DFT results

trigonal Sc2Ge2Te5 (P-3m1, No. 164), +1.6% (10-10) biaxial strain
functional: rev-vdW-DF2
total energy per atom referenced to zero strain: 2.963 meV per atom
⟨σ_∥⟩ (tension positive): 1.030 GPa